LiF(100), ligand transfer F* + Al(CH3)2(OCH3) → OCH3* + AlF(CH3)2, which hands OCH3 to a top Li atom (originally bonded to 5 F), 1.18 nm² cell / r²SCAN+rVV10 / bond distance of the new O–Li bond in the final state 2.02 Å